Computed values

amorphous InGaZnO4 (cooled at 270 K/ps), O atom (bonded to 1 Ga and 3 Zn; 3.04 Å from the defect) at two interstitial H from a split H2 (charge 0; as one H on metal and a hydroxyl; the metals nearest to either H are Zn at 1.7 Å, In at 2.1 Å, Zn at 2.5 Å, Zn at 2.5 Å and In at 2.7 Å) by r2SCAN (remark: such values missed their lab check; a learned potential made the glass) => nuclear quadrupole coupling constant C_Q of ¹⁷O -2.09 MHz, asymmetry parameter of the nuclear quadrupole interaction 0.67
amorphous indium gallium zinc oxide with an atomic ratio of In:Ga:Zn = 2:1:3, O atom (neighbours Ga at 1.85 Å (which has 4 O), In at 2.03 Å (4 O), In at 2.18 Å (5 O); 2.21 Å from the defect) at an O vacancy (charge +2; the missing O was bonded to 3 In and 1 Ga; nearest metals In at 2.2 Å, In at 2.3 Å, In at 2.5 Å, Ga at 2.6 Å and Ga at 3.1 Å) by r2SCAN (remark: such values missed their lab check; a learned potential made the glass) => nuclear quadrupole coupling constant C_Q of ¹⁷O 6.19 MHz, asymmetry parameter of the nuclear quadrupole interaction 0.37
amorphous gallium zinc oxide with an atomic Ga:Zn ratio of 5:1, O atom (neighbours Ga at 1.81 Å (which has 3 O), Zn at 1.89 Å (4 O), Ga at 2.00 Å (5 O); 2.78 Å from the defect) at an O vacancy holding one H (charge +1; as H on metal; the missing O was bonded to 3 Ga; nearest metals Ga at 1.6 Å, Ga at 2.0 Å, Ga at 3.0 Å, Ga at 3.1 Å and Zn at 3.3 Å) by LAK on r2SCAN geometries (remark: such values missed their lab check; a learned potential made the glass; includes a lasting rearrangement of the glass) => nuclear quadrupole coupling constant C_Q of ¹⁷O 3.30 MHz, asymmetry parameter of the nuclear quadrupole interaction 0.68
amorphous In-Ga-Zn oxide (In:Ga:Zn = 5:1:6), O atom (bonded to 3 In; 2.62 Å from the defect) at interstitial H (charge -1; as H on metal; nearest metals Zn at 1.6 Å, In at 2.6 Å, Zn at 2.7 Å, Ga at 3.1 Å and Zn at 3.1 Å) by r2SCAN (remark: such values missed their lab check; a learned potential made the glass; usually not the lowest form at this charge; includes a lasting rearrangement of the glass) => nuclear quadrupole coupling constant C_Q of ¹⁷O 5.10 MHz, asymmetry parameter of the nuclear quadrupole interaction 0.27
amorphous indium gallium oxide with an atomic In:Ga ratio of 2:1, O atom (of a hydroxyl; neighbours In at 2.09 Å (which has 4 O), In at 2.35 Å (7 O), In at 2.53 Å (6 O); H at 0.974 Å; 0.97 Å from the defect) at interstitial H (charge -1; as a hydroxyl; nearest metals Ga at 2.3 Å, In at 2.4 Å, In at 2.5 Å, In at 2.7 Å and In at 2.8 Å) by LAK on r2SCAN geometries (remark: such values missed their lab check; a learned potential made the glass; it may ionize in a larger cell; metals trap two of the electrons, and in HSE06 such forms are almost never as stable as charge +1; the sign means little, as η is near 1) => nuclear quadrupole coupling constant C_Q of ¹⁷O -3.97 MHz, asymmetry parameter of the nuclear quadrupole interaction 0.75
amorphous gallium zinc oxide with an atomic Ga:Zn ratio of 1:2, O atom (bonded to 4 Zn at 1.91 to 2.00 Å), defect-free, quenched sample 3 by r2SCAN with semicore states (remark: such values missed their lab check; a learned potential made the glass) => nuclear quadrupole coupling constant C_Q of ¹⁷O 1.53 MHz
amorphous indium zinc oxide with an atomic In:Zn ratio of 2:1, O atom (bonded to 2 In and 2 Zn; 2.90 Å from the defect) at interstitial H (charge +1; as a hydroxyl; nearest metals In at 2.6 Å, In at 2.6 Å, In at 2.6 Å, In at 2.7 Å and Zn at 2.8 Å) by r2SCAN (remark: such values missed their lab check; a learned potential made the glass; includes a lasting rearrangement of the glass) => nuclear quadrupole coupling constant C_Q of ¹⁷O -3.48 MHz, asymmetry parameter of the nuclear quadrupole interaction 0.19
amorphous In-Ga-Zn oxide (In:Ga:Zn = 3:2:1), O atom (bonded to 2 In and 1 Ga; 3.06 Å from the defect) at an O vacancy (charge 0; the missing O was bonded to 4 In; nearest metals In at 1.7 Å, In at 2.1 Å, In at 2.1 Å, In at 2.3 Å and Ga at 3.3 Å) by HSE06 on r2SCAN geometries (remark: such values missed their lab check; a learned potential made the glass) => nuclear quadrupole coupling constant C_Q of ¹⁷O 5.14 MHz